Calculated properties

formula, symmetry, system, functional, remark, result
CuAu-I ordered InGaAs2, P-4m2, "arsenic on the gallium site (As_Ga), μ_tot(q = +1) = 1 μB, μ_tot(q = 0) = 0 μB", hybrid DFT (HSE06), "such barriers missed their lab check, and real ones can be far lower", "classical electron capture barrier at charge +1 from the configuration coordinate diagram 0.01 eV; activation barrier for capture of an electron at charge +1, Marcus model 0.01 eV; classical barrier for hole capture at charge state 0 (configuration-coordinate diagram) 0.42 eV; Marcus barrier height for hole trapping at the defect with charge 0 0.39 eV"
Si, -, "aluminum interstitial defect (Al_i), q = +2, 1 unpaired spin", DFT (r2SCAN), -, Al self-force constant (same in all directions) 7.6 eV/Å²
reaction Ni(CH2CHCH2)2* → Ni(CH2CHCH2)(CH2CCH2)* + H* on Ni-terminated δ-Ni2Si(100) (axes b < a < c) precovered with 8.6 SiCl per nm², -, simulation cell of 1.05 nm² in the surface plane, r2SCAN+rVV10//rev-vdW-DF2, "the same calculation in rev-vdW-DF2 missed its lab check on clean surfaces' barriers; the layer has a lower arrangement that the search missed; the surface itself rearranges; the layer rearranges into a higher form than its reference, and a lower one may exist; the barrier may be too low, as DFT didn't follow the whole path", "activation barrier relative to the adsorbed reactant 5.09 eV; E_a,app (from the gas-phase reactant) 4.55 eV"
MoP, P-6m2, "dissolved Au, rich limits set by the pure elements or spontaneous vacancies, ignoring other compounds", RPBE on r2SCAN geometries, the same calculation in r2SCAN missed its lab check; this route is in doubt, "equilibrium E_a for Mo-vacancy-assisted diffusion from the ground-state site, Mo-rich 6.85 eV; equilibrium activation energy Q for diffusion via Mo vacancies in the P-rich limit, measured from its lowest-energy site 4.21 eV"
ScSi, Cmcm, interstitial C next to a vacancy of Sc, RPBE + defect scattering theory, "not checked against measurements; only metastable, as the same atoms are lower as a pair; another form has nearly the same energy", "average residual resistivity per at.% over crystal directions, dilute limit 73.1 μΩ cm per at.%"
Nb_6 cluster on 1L-MoTe2, -, without surface reaction, r2SCAN+rVV10, this method missed its lab check; the flat form isn't level, ΔE(upright or heaped − flat-lying) -2.14 eV
parallel bilayer of GaSe-type AlSe on ZrS2 midway between AbC AbbA and AbC BccB stacking, -, "site order bottom to top, uppercase = anion, coherently strained layers", DFT (LDA), not checked against measurements, energy relative to AbC AbbA stacking 23.34 meV per unit cell; vertical separation between the closest atomic planes of neighboring layers 3.082 Å; electrostatic potential offset between vacuum plateaus (top minus bottom) 161.3 mV
CdTe, -, "vacant cadmium site (Vac_Cd), μ_tot(q = 0) = 0 μB, μ_tot(q = -1) = 1 μB", DFT (r2SCAN), "the spin is unsure; one charge is never the lowest (negative U); one vibration describes it poorly; from an extrapolated curve; such barriers missed their lab check, and real ones can be far lower", "activation barrier for capture of an electron at charge 0, Marcus model 0.01 eV; classical barrier for hole capture at charge state -1 (configuration-coordinate diagram) 0.43 eV; Marcus barrier height for hole trapping at the defect with charge -1 0.24 eV"
"stack of MoS2, MoS2 and WS2 (bottom to top) in AbA CaC BcB stacking", -, "site order bottom to top, uppercase = anion, coherently strained layers", optB86b-vdW, not checked against measurements; this method probably binds layers somewhat too strongly, per-interface interlayer cohesive energy 25.19 meV Å⁻²
reaction SiH3CH3* → CH3* + SiH3* on Si-terminated CoSi2(111) precovered with 1.3 iPr-amd per nm², -, "1.49 nm² cell, iPr-amd: N,N'-diisopropylacetamidinate", RPBE//rev-vdW-DF2, "the reactant is unbound in this method, so this means little", activation barrier relative to the adsorbed reactant 2.83 eV
amorphous indium gallium zinc oxide with an atomic ratio of In:Ga:Zn = 3:2:1, -, "O atom (of a hydroxyl; neighbours Ga at 1.87 Å (which has 4 O), In at 2.18 Å (6 O); H at 1.028 Å; 1.03 Å from the defect) at interstitial H (charge +1; as a hydroxyl; nearest metals Ga at 2.3 Å, Zn at 2.5 Å, Ga at 2.7 Å, In at 2.7 Å and Ga at 3.0 Å), 1 eV smearing, energy calibration from the experimental ZnO peak position", r2SCAN with a full core hole, such values missed their lab check; a learned potential made the glass, O K-edge absorption threshold (taken at a cross-section of 0.25 Mb) 533.46 eV; center of mass of the O K-edge XAS spectrum between 528 and 548 eV 539.60 eV; O K-edge XANES peak energy (peak 1 of 2) 534.9 eV; position of the 2nd of 2 oxygen K-edge absorption peaks 540.2 eV
β-Si3N4(0001) with 6.0 NH2/nm² and 6.0 NH/nm², -, "band of the antisymmetric Si-N stretch of N bonded to Hf and two Si (one mode per cell) at the reacting site after the step N-H* + HfBr4 → N-HfBr3* + HBr, lateral cell size 1.5 nm²", r2SCAN+rVV10, the product may have lower forms, d_avg of the bonds involved in the stretching mode 1.704 Å; longitudinal interatomic force constant (Cartesian IFC) of the bond 19.1 eV/Å²; relative contribution of the named vibration to the band 59 %
"Ti5Si3 film grown by thermal ALD from sequential Ti(C6H6)2 and Si2H6 exposures, in that order, on Si/Ti-terminated Ti5Si3(0001)", -, "doses: 10 Pa for 2 s then 100 Pa for 10 s, with 5 s purges", a mean-field microkinetic model on optB88-vdW//rev-vdW-DF2 (worse than guessing on published processes), "this model missed its lab check; growth from the precursor alone may be false; the model has no sink for the precursor's carbon, so any that stays limits growth; no growth of Ti5Si3, with solid TiH2 favoured; that may be false, as this functional puts deposition too far uphill; the lack of growth may be false, as a ligand can't leave in the model", net Si GPC at 100 °C 0.00 atoms/nm²; net Ti GPC at 100 °C 0.0053 atoms/nm²
HfZrO4, Pc, "strontium-aluminum pair (Sr_Hf–Al_Hf), polar orthorhombic phase, Hf and Zr in alternate (001) planes, charge -3, atom: O with 1 Al at 1.82 Å, 1 Zr at 2.00 Å and 1 Sr at 2.36 Å, 1.8 Å from the defect", DFT (r2SCAN), -, ground-state Bader charge of O -1.44 e; change in O Bader charge relative to the perfect crystal -0.12 e
hydroxylated α-Al2O3(0001) termination with 15.3 μ-OH/nm², -, "C atom (in C7H9Ru; bonded to H, 2 C and Ru; one of 4 alike) of the adsorbed product of the step O-H* + Ru(EtCp)2 → O-Ru(EtCp)* + EtCpH, at a coverage of 0.73/nm²", HSE06 ΔSCF on r2SCAN+rVV10 geometries, not checked against measurements; the product may have lower forms, "core-level C 1s binding-energy shift (relative to C bonded to H, 2 C and Ru in gaseous Ru(EtCp)2, the lower in binding energy of 2 such) -1.27 eV"
"hydroxylated bixbyite In2O3(111), with 3.4 bridging OH per nm²", -, "reaction O-H* + O-InCl2* → (O)2InCl* + HCl (later ligand exchange; following O-H* + InCl3 → O-InCl2* + HCl; the grafted In is bonded to one O and one OH of the surface), 1.78 nm² cell", r2SCAN+rVV10, -, "d(In-O) of the new bond, product 2.47 Å"
"Sr/Mo co-substituted Pca2₁ HfO2 (Sr on 3.12% of cation sites, Mo on 3.12% of cation sites)", -, "σ = 0, single SQS configuration, Hf30SrMoO64", r2SCAN+rVV10, not checked against measurements, "Hill-averaged bulk modulus 207 GPa; Hill average of the shear modulus, μ_H 111 GPa"
AlN, -, "magnesium-germanium pair (Mg_Al–Ge_Al), charge 0, atom: Ge with 4 N at 1.83 to 1.89 Å, part of the defect", DFT (r2SCAN), -, ground-state Bader charge of Ge 2.03 e
amorphous Ga-Zn oxide (Ga:Zn = 1:2), -, "Ga atom (bonded to 6 O; 3.46 Å from the defect) at an O vacancy holding one H (charge -1; as H on metal; the missing O was bonded to 2 Ga and 1 Zn; nearest metals Zn at 1.8 Å, Ga at 1.9 Å, Ga at 2.1 Å, Zn at 2.7 Å and Ga at 3.4 Å)", DFT (r2SCAN), "not checked against measurements; a learned potential made the glass; metals trap two of the electrons, and in HSE06 such forms are almost never as stable as charge +1; without the cell's charged background, about 0.2 eV higher per unit of positive charge; with the core hole its sign may differ", initial-state Ga 1s core-level binding energy shift relative to the Ga average in the defect-free film -0.03 eV; initial-state ΔBE(Ga 1s) vs. the same atom without the defect 0.02 eV
amorphous In-Ga-Zn oxide (In:Ga:Zn = 3:1:1), -, "O atom (neighbours In at 2.08 Å (which has 4 O), In at 2.26 Å (4 O), In at 2.26 Å (6 O); 2.29 Å from the defect) at an O vacancy (charge 0; the missing O was bonded to 4 In; nearest metals In at 1.8 Å, In at 1.9 Å, In at 2.3 Å, In at 2.8 Å and Zn at 3.8 Å)", LAK with a full core hole on r2SCAN geometries, such values missed their lab check; a learned potential made the glass; the structure isn't a minimum in HSE06; includes a lasting rearrangement of the glass, oxygen K-edge absorption threshold shift ΔE relative to the same atom in the absence of the defect -1.07 eV; O K-edge XAS spectral centroid relative to that of the same atom in the absence of the defect -0.32 eV
Zn replacing Ni at the Σ9 (221) symmetric tilt boundary about [1-10] in CsCl-type NiAl, -, one impurity atom per 0.74 nm², DFT (PBEsol), not checked against measurements; the cut leaves faces that lie above the crystal's plain ones, "solute-induced change in the work of separation per solute atom in the Rice-Wang model, lowest-energy site on either fracture surface (negative = embrittling) -0.89 eV"
"La-substituted Pbca ZrO2 (antipolar orthorhombic), La/(all cations) = 6.25%, compensating O vacancy site fraction = 1.56%", -, "epitaxially strained to the (001) plane of the polar phase at +2% biaxial strain, in its own lowest-energy orientation, single Zr30La2O63 SQS", HSE06 on r2SCAN+rVV10 geometries, not checked against measurements, "ΔE_HOMO relative to the polar Pca2_1 film, aligned at the anions -0.04 eV; conduction band edge relative to that of the polar Pca21 film, with levels aligned at the anions 0.19 eV"
interstitial O defect in the near-interface region of model 2 of the SiO2/Si(001) stack, -, "8.2 Å into the Si from interface 2, bonded to 2 Si at charge 0, Fermi level at the VBM of Si, against O2 molecules", hybrid DFT (HSE06), one site in one model; not checked against measurements, E_form(q = 0) -2.72 eV
the reactant complex of the gas-phase protolysis TaFI4 + HF → TaF2I3 + HI, -, singlet, PBE0-D3(BJ)//ωB97X-D3(BJ), not checked against measurements, 298 K enthalpy referenced to the isolated reactants -19.7 kJ mol⁻¹